Computed values

formula	symmetry	method	result
Nb2W3Mo4	P-3m1, no. 164	r²SCAN	4d-projected local density of states at the Fermi level per eV per niobium atom 0.35; 5d-projected local density of states at the Fermi level per eV per tungsten atom 0.34; 4d-projected local density of states at the Fermi level per eV per molybdenum atom 0.37
Mg6Pd5Zn	Immm, no. 71	r²SCAN	4d-projected local density of states at the Fermi level per eV per palladium atom 0.16; 3d-projected local density of states at the Fermi level per eV per zinc atom 0.005
Nb3Rh4Cu	Pmma, no. 51	r²SCAN	4d-projected local density of states at the Fermi level per eV per niobium atom 0.80; 4d-projected local density of states at the Fermi level per eV per rhodium atom 0.46; 3d-projected local density of states at the Fermi level per eV per copper atom 0.15
La2AuO4	Cmce, no. 64	r²SCAN	5d-projected local density of states at the Fermi level per eV per lanthanum atom 0.005; 4f-projected local density of states at the Fermi level per eV per lanthanum atom 0.002; 5d-projected local density of states at the Fermi level per eV per gold atom 0.24; 2p-projected local density of states at the Fermi level per eV per oxygen atom 0.058
Y3In3TiS8	R-3m, no. 166	r²SCAN+rVV10	4d-projected local density of states at the Fermi level per eV per yttrium atom 0.016; 5s-projected local density of states at the Fermi level per eV per indium atom 0.009; 5p-projected local density of states at the Fermi level per eV per indium atom 0.004; 3d-projected local density of states at the Fermi level per eV per titanium atom 0.14; 3p-projected local density of states at the Fermi level per eV per sulfur atom 0.007
La3MgRh	C2/m, no. 12	r²SCAN	5d-projected local density of states at the Fermi level per eV per lanthanum atom 1.01; 4f-projected local density of states at the Fermi level per eV per lanthanum atom 0.10; 4d-projected local density of states at the Fermi level per eV per rhodium atom 0.25
Ta3GeC2	P63/mmc	r²SCAN	5d-projected local density of states at the Fermi level per eV per tantalum atom 0.51; 4s-projected local density of states at the Fermi level per eV per germanium atom 0.062; 4p-projected local density of states at the Fermi level per eV per germanium atom 0.25; 2p-projected local density of states at the Fermi level per eV per carbon atom 0.10
Sc3InO2	Pmmn, no. 59	r²SCAN	3d-projected local density of states at the Fermi level per eV per scandium atom 0.54; 5s-projected local density of states at the Fermi level per eV per indium atom 0.010; 5p-projected local density of states at the Fermi level per eV per indium atom 0.10; 2p-projected local density of states at the Fermi level per eV per oxygen atom 0.013